At the r²SCAN+D3(BJ) level, VIr<sub>2</sub>Zn (P4/mmm) (under an applied pressure of 2 GPa) shows an electronic DOS in a window of about ±0.2 eV centered on the Fermi energy of 0.709 states/eV per atom and an average band velocity magnitude at E<sub>F</sub> of 5.155 10⁵ m/s.